- Ga₂CuRu in P4/mmm: PET-MAD-S 1.6 (machine-learned potential) heat of formation -0.28 eV atom⁻¹
- Sr3Ca3GeO8 in C2/m, -3% biaxial strain in the (001) plane: PBEsol volume per atom 14.5 Å^3/atom
- CuAg₂SiTe₄ in I4̄2m, +1% [001] uniaxial strain: HSE06 volume per atom 28.9 Å^3/atom
- SrCuAsF in P4/nmm, +1.12% shear strain between [100] and [001]: PBEsol electronic DOS in a window of about ±0.2 eV centered on the Fermi energy 0.364 states/eV per atom, E_strained − E_unstrained 0.284 meV/atom, τ_shear 0.463 GPa
- potassium aurate in Cmcm, -0.75% (001) biaxial strain: PBEsol E_strained − E_unstrained 0.437 meV/atom, avg. in-plane stress (+ = tension) -0.489 GPa
- aluminum chloride in R3̄, at 6 gigapascals: CHGNet 0.3.0+D3(BJ) (machine-learned potential) minimum optical phonon frequency ω_min at the Γ point (imaginary modes negative) 119.1 cm-1
- InNaF₂Cl₂ in P4/mmm: TM calculated direct gap E_g,dir 3.597 eV
- AlZnLa in C2/m: HSE06 electronic DOS in a window of about ±0.2 eV centered on the Fermi energy 0.580 states/eV per atom